First-principles data

Q: What does r²SCAN give for a F interstitial defect in cobalt disilicide (CoSi$_2$) (Fm$\bar{3}$m, #225) (having pushed one Co off its site)?
A: The distance from the F defect atom to the nearest Co site of the perfect lattice is 0.93 Å.